Simulation summary

Formula	Case	Functional	Remark	Result
a-In–Ga–Zn–O with cation ratio In:Ga:Zn = 3:1:1	O atom (bonded to 4 In; 2.58 Å from the defect) at an O vacancy holding one H (charge +1; as H on metal; the missing O was bonded to 2 In, 1 Ga and 1 Zn; nearest metals Ga at 1.7 Å, In at 2.2 Å, In at 2.3 Å, Zn at 2.7 Å and Ga at 3.2 Å)	HSE06 on r2SCAN geometries	such values missed their lab check; a learned potential made the glass; includes a lasting rearrangement of the glass	electric quadrupole coupling constant C_Q of the O-17 nucleus -3.12 MHz
amorphous In-Zn mixed oxide with a molar In-to-Zn ratio of 2:1	O atom (bonded to 3 In and 1 Zn; 3.02 Å from the defect) at an O vacancy (charge +2; the missing O was bonded to 3 In and 1 Zn; nearest metals In at 2.3 Å, In at 2.5 Å, In at 2.6 Å, In at 2.8 Å and Zn at 2.9 Å)	r2SCAN	such values missed their lab check; a learned potential made the glass; includes a lasting rearrangement of the glass	electric quadrupole coupling constant C_Q of the O-17 nucleus -1.45 MHz; electric field gradient asymmetry parameter 0.05
amorphous Ga<sub>2</sub>O<sub>3</sub>	O atom (bonded to 4 Ga at 1.96 to 2.11 Å), quenched sample no. 7, free of defects	r2SCAN with semicore states	such values missed their lab check; a learned potential made the glass	electric quadrupole coupling constant C_Q of the O-17 nucleus -1.25 MHz
amorphous Ga-Zn oxide (Ga:Zn = 5:1)	O atom (bonded to 3 Ga at 1.85 to 1.89 Å) (the 2nd highest in coupling of 4 such), defect-free, quenched sample 8	r2SCAN with semicore states	such values missed their lab check; a learned potential made the glass	electric quadrupole coupling constant C_Q of the O-17 nucleus 5.80 MHz
a-In–Ga–Zn–O with cation ratio In:Ga:Zn = 2:1:2	O atom (bonded to 2 Ga and 1 Zn; 3.88 Å from the defect) at an O vacancy (charge +2; the missing O was bonded to 2 In and 1 Zn; nearest metals In at 1.7 Å, In at 2.4 Å, Zn at 2.8 Å, Ga at 3.1 Å and Zn at 3.5 Å)	r2SCAN	such values missed their lab check; a learned potential made the glass	electric quadrupole coupling constant C_Q of the O-17 nucleus 4.00 MHz; electric field gradient asymmetry parameter 0.03
amorphous Ga-Zn mixed oxide with a molar Ga-to-Zn ratio of 1:1	O atom (bonded to 3 Ga; 3.59 Å from the defect) at interstitial H (charge -1; as H on metal; nearest metals Zn at 1.6 Å, Zn at 1.8 Å, Ga at 3.1 Å, Ga at 3.1 Å and Zn at 3.3 Å)	LAK on r2SCAN geometries	such values missed their lab check; a learned potential made the glass; usually not the lowest form at this charge	electric quadrupole coupling constant C_Q of the O-17 nucleus 4.85 MHz
a-In–Ga–Zn–O with cation ratio In:Ga:Zn = 5:1:6	O atom (bonded to 2 In and 2 Zn at 2.02 to 2.30 Å), quenched sample no. 5, free of defects	r2SCAN with semicore states	such values missed their lab check; a learned potential made the glass	electric quadrupole coupling constant C_Q of the O-17 nucleus -2.60 MHz
amorphous Ga-Zn mixed oxide with a molar Ga-to-Zn ratio of 1:5	O atom (bonded to 4 Zn; 2.88 Å from the defect) at interstitial H (charge -1; as H on metal; nearest metals Zn at 1.7 Å, Zn at 1.7 Å, Ga at 2.9 Å, Zn at 3.2 Å and Zn at 3.2 Å)	HSE06 on r2SCAN geometries	such values missed their lab check; a learned potential made the glass; usually not the lowest form at this charge	electric quadrupole coupling constant C_Q of the O-17 nucleus -2.45 MHz
amorphous Ga-Zn oxide (Ga:Zn = 2:1)	O atom (bonded to 3 Ga and 1 Zn; to 2 Ga and 1 Zn without the defect; 2.79 Å from the defect) at an O vacancy holding one H (charge -1; as H on metal; the missing O was bonded to 3 Ga; nearest metals Ga at 1.2 Å, Ga at 1.8 Å, Ga at 2.8 Å, Ga at 2.9 Å and Zn at 3.5 Å)	r2SCAN	such values missed their lab check; a learned potential made the glass; metals trap two of the electrons	electric quadrupole coupling constant C_Q of the O-17 nucleus -1.25 MHz; electric field gradient asymmetry parameter 0.27
a-In–Ga–Zn–O with cation ratio In:Ga:Zn = 1:1:2	O atom (bonded to 2 In and 2 Zn; 2.58 Å from the defect) at an O vacancy with one H 4.8 Å away (charge -1; as H on metal; the missing O was bonded to 1 In and 2 Zn; the metals nearest to the vacant site are In at 1.4 Å, Zn at 2.0 Å, Zn at 2.5 Å, Zn at 3.1 Å and Zn at 3.3 Å)	HSE06 on r2SCAN geometries	such values missed their lab check; a learned potential made the glass; metals trap two of the electrons, and in HSE06 such forms are almost never as stable as charge +1	electric quadrupole coupling constant C_Q of the O-17 nucleus 2.19 MHz
amorphous Ga-Zn mixed oxide with a molar Ga-to-Zn ratio of 1:2	O atom (bonded to 2 Ga and 2 Zn; 3.77 Å from the defect) at an O vacancy (charge +2; the missing O was bonded to 1 Ga and 3 Zn; nearest metals Zn at 2.1 Å, Ga at 2.3 Å, Zn at 2.5 Å, Zn at 2.7 Å and Zn at 2.9 Å)	HSE06 on r2SCAN geometries	such values missed their lab check; a learned potential made the glass; includes a lasting rearrangement of the glass	electric quadrupole coupling constant C_Q of the O-17 nucleus 2.83 MHz
a-In–Ga–Zn–O with cation ratio In:Ga:Zn = 2:1:3	O atom (bonded to 2 In and 2 Zn; 3.00 Å from the defect) at an O vacancy holding one H (charge -1; as H on metal; the missing O was bonded to 1 In, 1 Ga and 1 Zn; nearest metals Zn at 1.7 Å, Ga at 1.7 Å, In at 2.3 Å, In at 2.8 Å and Zn at 3.2 Å)	r2SCAN	such values missed their lab check; a learned potential made the glass; it may ionize in a larger cell; metals trap two of the electrons, and in HSE06 such forms are almost never as stable as charge +1	electric quadrupole coupling constant C_Q of the O-17 nucleus -3.10 MHz; electric field gradient asymmetry parameter 0.83
amorphous In-Ga-Zn oxide (In:Ga:Zn = 3:2:1)	O atom (bonded to 3 In and 1 Ga at 1.85 to 2.52 Å), defect-free, quenched sample 5	LAK on r2SCAN geometries	such values missed their lab check; a learned potential made the glass	electric quadrupole coupling constant C_Q of the O-17 nucleus 2.90 MHz
amorphous In-Ga mixed oxide with a molar In-to-Ga ratio of 2:1	O atom (bonded to 2 In and 1 Ga; 3.76 Å from the defect) at interstitial H (charge -1; as H on metal; nearest metals Ga at 1.6 Å, In at 2.3 Å, In at 2.9 Å, In at 3.5 Å and In at 3.6 Å)	LAK on r2SCAN geometries	such values missed their lab check; a learned potential made the glass; usually not the lowest form at this charge; includes a lasting rearrangement of the glass	electric quadrupole coupling constant C_Q of the O-17 nucleus 5.15 MHz
a-In–Ga–Zn–O with cation ratio In:Ga:Zn = 1:2:1	O atom (bonded to 3 In and 1 Ga at 1.84 to 2.34 Å), quenched sample no. 6, free of defects	LAK on r2SCAN geometries	such values missed their lab check; a learned potential made the glass	electric quadrupole coupling constant C_Q of the O-17 nucleus 2.89 MHz
amorphous In-Ga mixed oxide with a molar In-to-Ga ratio of 1:2	O atom (bonded to 2 In and 2 Ga; to 1 In and 2 Ga without the defect; 3.28 Å from the defect) at an O vacancy holding one H (charge -1; as H on metal; the missing O was bonded to 2 In and 1 Ga; nearest metals In at 1.9 Å, In at 1.9 Å, Ga at 1.9 Å, In at 3.3 Å and Ga at 3.5 Å)	r2SCAN	such values missed their lab check; a learned potential made the glass; metals trap two of the electrons, and in HSE06 such forms are almost never as stable as charge +1	electric quadrupole coupling constant C_Q of the O-17 nucleus 3.90 MHz; electric field gradient asymmetry parameter 0.55